Simulation summary

* cubic SrF2 [Fm-3m]: GGA-PBE (remark: doubtful) hole eff. mass (directional harmonic avg.) 2.310 m_e
* tetragonal B2AsSb [P-4m2], +3.6% biaxial strain in (001), no Poisson relaxation: PBE+D4 frequency of the lowest Γ-point optical mode (negative values denote imaginary frequencies) 154.4 1/cm